Computed values

Within r²SCAN, the Os₂ThSi₂ (1 0 0) surface [I4/mmm] (4.2 Å thick layer) is found to have a density of states within about 0.2 eV of the Fermi level of 0.811 states/eV per atom. TiVO4 [Cmmm] was studied in PBE, where its density of states within about 0.2 eV of the Fermi level equals 0.483 states/eV per atom, its spin polarisation near the Fermi level equals 99.61 % and its largest spin moment on one atom equals 0.765 μB. Within PBE+D3(BJ), a freestanding sheet of tantalum ditelluride [P6₃mc] (1L) is found to have a density of states within about 0.2 eV of the Fermi level of 1.004 states/eV per atom. the rutile vanadium dioxide (1 0 0) surface (6.8 Å thick layer) was studied in RPBE, where its density of states within about 0.2 eV of the Fermi level equals 0.379 states/eV per atom, its spin polarisation near the Fermi level equals 98.76 % and its largest spin moment on one atom equals 1.476 μB. the copper chromium diselenide (112̄0) surface [R3m] (3.7 Å thick layer) was studied in PBEsol, where its density of states within about 0.2 eV of the Fermi level equals 0.430 states/eV per atom, its spin polarisation near the Fermi level equals 100 % and its largest spin moment on one atom equals 2.983 μB. the indium bismuthide (1 0 0) surface [P4/nmm] (12.2 Å thick layer) was studied in PBEsol (remark: doubtful), where its density of states within about 0.2 eV of the Fermi level equals 0.506 states/eV per atom. the Al₂GaScP₄ (1 1 0) surface [P4/mmm] (7.7 Å thick layer) was studied in r²SCAN (remark: doubtful), where its density of states within about 0.2 eV of the Fermi level equals 0.231 states/eV per atom. the ordered InP₀.₅Sb₀.₅ (112̄0) surface [R3̄m] (8.0 Å thick layer) was studied in PBE, where its density of states within about 0.2 eV of the Fermi level equals 0.445 states/eV per atom. Within rSCAN, a (001) surface slab of aluminum (approximately 10 Å thick, with In on the outermost Al sites) is found to have a density of states within about 0.2 eV of the Fermi level of 0.395 states/eV per atom. HfOs [Pm-3m] was studied in PW91, where its density of states within about 0.2 eV of the Fermi level equals 0.147 states/eV per atom. Within PBE, the (110) surface of L10 NiZn [P4/mmm] (5.8 Å film) is found to have a density of states within about 0.2 eV of the Fermi level of 0.513 states/eV per atom. the FeCo (0 1 0) surface [Cmmm] (16.0 Å thick layer) was studied in PBEsol, where its density of states within about 0.2 eV of the Fermi level equals 0.945 states/eV per atom, its spin polarisation near the Fermi level equals -59.63 % and its largest spin moment on one atom equals 2.787 μB. Within PBEsol, a (001) surface slab of calcium monosilicide (with a thickness of about 8 Å) is found to have a density of states within about 0.2 eV of the Fermi level of 0.484 states/eV per atom. Within LDA, AlAgAu [R3m] is found to have a density of states within about 0.2 eV of the Fermi level of 0.254 states/eV per atom and a mean Fermi velocity of 10.47 10⁵ m/s. the CoMnHf₂ (1 1 0) surface [P4/mmm] (4.4 Å thick layer) was studied in PBEsol (remark: doubtful), where its density of states within about 0.2 eV of the Fermi level equals 1.742 states/eV per atom. ordered W₀.₅Mo₀.₅Si₂ [C2/m] was studied in LDA, where its density of states within about 0.2 eV of the Fermi level equals 0.083 states/eV per atom. Within PBEsol, NiCoSi₂ [Pmm2] is found to have a density of states within about 0.2 eV of the Fermi level of 0.398 states/eV per atom, a mean Fermi velocity of 3.728 10⁵ m/s, a spin polarisation near the Fermi level of -22.13 % and a largest spin moment on one atom of 0.282 μB. the C49 titanium disilicide (1 1 0) surface [Cmcm] (10.3 Å thick layer) was studied in PW91, where its density of states within about 0.2 eV of the Fermi level equals 0.463 states/eV per atom. Within PBE, the Al₃Co (1 1 0) surface [P4/mmm] (5.8 Å thick layer) (remark: doubtful) is found to have a density of states within about 0.2 eV of the Fermi level of 0.781 states/eV per atom. Within PBE, a (100) surface slab of nickel monosilicide (approximately 10 Å thick, with Ge on the outermost Si sites) is found to have a density of states within about 0.2 eV of the Fermi level of 0.415 states/eV per atom. Within PBE+D3(BJ), a freestanding sheet of SnCuO₂ [P4mm] (3-layer slab) (remark: doubtful) is found to have a density of states within about 0.2 eV of the Fermi level of 0.382 states/eV per atom. A (111) surface slab of silver (approximately 7 Å thick, with Pt on the outermost Ag sites) was studied in WC, where its density of states within about 0.2 eV of the Fermi level equals 1.178 states/eV per atom. Within PBEsol+D3(BJ), germanium [Ia3̄] is found to have a density of states within about 0.2 eV of the Fermi level of 0.182 states/eV per atom. Within PBE, a (001) film of NiGe (about 12 Å thick, with Al for the outermost Ge) is found to have a density of states within about 0.2 eV of the Fermi level of 0.327 states/eV per atom.